Computed values

As1 O8 Sb1 Sr1 Zr1 in Cm; r²SCAN (remark: doubtful: the cell and its end members may not have kept one structure); excess enthalpy over a mechanical mixture of C2/m SrZrAs₂O₈ and C2/m SrZrSb₂O₈ 51.28 meV/atom
Al2 O6 Pb1 Zr1(10-10) surface in P-3m1, 9.0 Å thick film; r²SCAN+rVV10; calculated minimum direct energy gap 2.643 eV
La2 Pt1 Se1 in R-3m, chlorine on the selenium site (Cl_Se), substitution level 1/7; r²SCAN+SOC (remark: doubtful: it includes the strain energy of another functional's geometry); substitution energy E_sub 0.15 eV
SnGe4C in Cm, (010) surface, 3.8 Å film; HSE; calculated bandgap energy 1.16 eV